Computed values

According to DFT-r2SCAN, trigonal Zr₄CSb₂As (P3̄m1, no. 164) has a Zr 4d electron count per atom (filled states) of 3.1, a C 2p electron count per atom (filled states) of 3.3, an occupied C 2p band center relative to the Fermi level of -2.79 eV, a Sb 5s electron count per atom (filled states) of 1.5, an occupied Sb 5s band center relative to the Fermi level of -9.57 eV and a Sb 5p electron count per atom (filled states) of 3.6.
According to r2SCAN+U+rVV10, monoclinic rubidium lead cobalt chloride (RbPbCoCl₅) (C2/c, no. 15) has a ⟨V_Bader⟩(Rb) of 29.2 Å^3, a ⟨V_Bader⟩(Pb) of 24.4 Å^3, a ⟨V_Bader⟩(Co) of 13.2 Å^3 and a ⟨V_Bader⟩(Cl) of 35.2 Å^3.
According to r2SCAN+rVV10, hexagonal lanthanum aluminum iodide (La₂Al₂I) (P6₃/mmc, no. 194) has a ⟨V_Bader⟩(La) of 26.5 Å^3, a ⟨V_Bader⟩(Al) of 25.4 Å^3 and a ⟨V_Bader⟩(I) of 43.0 Å^3.
At the DFT-r2SCAN level, Sc5MgZr4 (P4/mmm) shows a worst-axis ρ_0λ of 79.1 ×10⁻¹⁶ Ω m².